Calculated properties

Compound; Space group; Theory; Result
Ni2MnGeO6; P1; r2SCAN+U; calculated density 5.45 g/cm³
SrScRhS4; P2_1/m; r2SCAN meta-GGA; "calculated density 3.82 g/cm³; E_compound − E_competing phases 39 meV/atom; atomization energy per atom 4.99 eV/atom"